MoO3·H2O in P21, element: H by r2SCAN+D4 -> field gradient Vzz at H 4.00 10²¹ V/m², asymmetry η of the gradient at H 0.09, quadrupole coupling of ²H 0.276 MHz, frequency of ²H's highest NQR line 0.213 MHz